formula & symmetry & case & method & remark & surface energy σ [J m⁻²] \\
\hline
tetragonal Rb$_{2}$CaCl$_{2}$I$_{2}$ (100) surface & I4/mmm & 10.6-Å-thick slab & optB88-vdW & doubtful: it includes the strain energy of another functional's geometry & 0.3 \\
monoclinic ordered Mg$_{0.5}$Hg$_{0.5}$S (010) surface & Cm & 3.8-Å-thick slab & HISS & doubtful: it includes the strain energy of another functional's geometry & 0.3 \\
hexagonal Mg$_{3}$YSc$_{3}$ (0001) surface & P6$_{3}$/m & 10.5-Å-thick slab & HSE03 & doubtful: it includes the strain energy of another functional's geometry & 1.0 \\
RbKS & Pnma & (100) surface, 12.2 Å film & PET-MAD-S 1.6 (machine-learned potential) & - & 0.3 \\
CoPtNiSi3(11-20) surface & R3m & 5.6 Å thick layer & r2SCAN & doubtful: the cells may differ in a second way, such as a distortion that only some of them made, so their differences needn't come from the stated change & 1.7 \\
orthorhombic KLi$_{2}$Sb (010) surface & Pmmn & 14.0-Å-thick slab & PBEsol & - & 0.4 \\
Zr5NbC5 & C2/m & (100) surface, 14.7 Å film & BLYP & doubtful: it includes the strain energy of another functional's geometry & 3.0 \\
orthorhombic CsNaPtAs$_{2}$ (100) surface & Cmcm & 10.2-Å-thick slab & AM05 & doubtful: it includes the strain energy of another functional's geometry & 0.3 \\